Ag2GaInSe2Te2 in C2, #5, v_Se, in the growth that favours it most
functional: r²SCAN+rVV10 with HSE06 band edges
formation energy with Fermi level at valence band top (charge +2): 1.17 eV
formation energy with Fermi level at valence band top (charge +1): 2.21 eV
formation energy with Fermi level at valence band top (charge 0): 1.70 eV
formation energy with Fermi level at valence band top (charge -1): 2.71 eV
formation energy with Fermi level at valence band top (charge -2): 3.92 eV

CdCu2GeS3Se in Cm, #8, v_S, site 2a at 0.89 0 0.75, in the growth that favours it most
functional: r²SCAN with HSE06 band edges
remark: further charges may be stable
formation energy with Fermi level at valence band top (charge 0): 1.32 eV